DFT results

GaEt3 adsorbed on fluorinated monoclinic HfO2(-111), with 18.3 F per nm², coverage 0.76 per nm², intact by r2SCAN+rVV10 (remark: the surface is metastable, as it has a lower form) => shortest bond from adsorbate Ga to surface F 2.33 Å, largest change in Ga-C bond length on adsorption 0.013 Å
GaMe3 adsorbed on fluorinated anatase TiO2(101), with 5.2 terminal F and 5.2 bridging F per nm², molecular adsorption, coverage 0.86 nm⁻² by r2SCAN+rVV10 (remark: the gap nearly closes, so it's sensitive to the cell and method) => shortest bond from adsorbate Ga to surface F 2.28 Å, largest change in Ga-C bond length on adsorption 0.025 Å